Calculated properties

compound	symmetry	system	experimental value	theory	remark	result
LiCuSc2S4	I-42m, No. 121	-	-	DFT-LDA	-	ΔHf -1.47 eV/atom
CdCN2	R-3m, No. 166	sheared by +3.6% between the [11-20] and [1-100] axes	-	r2SCAN meta-GGA	-	low-frequency dielectric constant 11.1
LiO2Cl	Cmcm, No. 63	under 2 GPa pressure	-	evGW0@r²SCAN	-	theoretical band gap Eg 6.67 eV
PdCu	P4/mmm, No. 123	in the AuCu lattice	-	HISS+SOC	-	D(E) averaged from about 0.2 eV below to about 0.2 eV above EF 0.294 states/eV per atom; Fermi velocity averaged over the Fermi surface 9.957 10⁵ m/s
rhombohedral Bi2Te3	R-3m, No. 166	under 3 GPa pressure	Bi2Te3 (R-3m) at ambient pressure: highest zone-centre phonon = 134 cm⁻¹ (single crystal, 298 K, A1g Raman mode, bulk, Raman spectroscopy)	rVV10	without LO-TO splitting	highest-frequency Γ mode without LO–TO splitting 141 cm^-1
Au2Al2SeS3	P1, No. 1	-	-	DFT (PBEsol)	-	me* 0.27 m₀
Ti3GaN	P4/mbm, No. 127	-	-	r2SCAN meta-GGA	-	ΔHf -1.11 eV/atom
LuTl2InCl6	R3, No. 146	-	-	mBEEF	-	me* 2.57 m₀
V7Al	Cmmm, No. 65	-	-	PET-OMat-S (machine-learned potential)	-	Voigt–Reuss–Hill shear modulus 34.98 GPa; modulus of elasticity (Hill average) 97.80 GPa; Voigt-Reuss-Hill Poisson ratio ν_VRH 0.398; speed of sound (longitudinal, polycrystalline) 5.951 km s⁻¹; vt (polycrystal) 2.450 km s⁻¹; Debye temperature derived from elastic moduli 345.3 K
K2FeGeTe4	I-42m, No. 121	under uniaxial strain of +1% in the [001] direction, other dimensions fixed	-	DFT (PBEsol)	-	lowest optical phonon frequency at Γ (imaginary shown as negative) 43.75 cm^-1
Ag4InBi3Sb4	Pm	-	-	optB88-vdW	-	D(E) averaged from about 0.4 eV below to about 0.4 eV above EF 0.433 states/eV per atom
GeTiO4	P21/c	-	-	HSE06 hybrid DFT	-	theoretical min. direct gap 3.222 eV
YAg4Al	F-43m, No. 216	in the YAg4In lattice	-	SCAN+rVV10	doubtful: the average over energy may be far from the value at the Fermi level itself, and can even change the other way	D(E) averaged from about 0.2 eV below to about 0.2 eV above EF 0.163 states/eV per atom
In3BAsSb3	R3m	-	-	HSE06 hybrid DFT	-	ΔHf 0.09 eV/atom
PtTeO4	I-4, No. 82	-	-	M06-SX	-	theoretical band gap Eg 2.07 eV
LiCu6In	P-6m2	-	-	r2SCAN meta-GGA	-	atomic volume 12.9 Å3/atom